Compound	Symmetry	Theory	Mean density of states in a window of roughly ±0.2 eV centred on E_F [states/eV per atom]
Ti2Ru4IrAl3	P4mm	RPBE	0.475